According to r²SCAN+rVV10, the CaY$_{3}$In$_{4}$ (0001) surface in #166 has a surface energy of 1.04 J/m2.
At the DFT-r2SCAN level, the lithium cadmium borate (001) surface in #2 shows a surface energy of 0.40 J/m2.
According to DFT-r2SCAN, the CuCo$_{4}$Se$_{8}$ (100) surface in #216 (treated as non-magnetic) has a surface energy of 0.44 J/m2.
According to r²SCAN+rVV10, the Pd$_{5}$Au (001) surface in #65 has a surface energy of 2.01 J/m2.
At the DFT-r2SCAN level, the Ta$_{12}$MoO$_{33}$ (20-1) surface in #5 (remark: may be polar) shows a surface energy of 1.18 J/m2.
At the r²SCAN+rVV10 level, the La$_{4}$SnBi$_{2}$ (101) surface in #122 shows a surface energy of 0.96 J/m2.
At the DFT-r2SCAN level, the MgRh$_{6}$As$_{4}$ (10-11) surface in #187 shows a surface energy of 1.23 J/m2.
At the r²SCAN+U level, the rhombohedral bismuth iron oxide (01-12) surface in #161 shows a surface energy of 0.72 J/m2.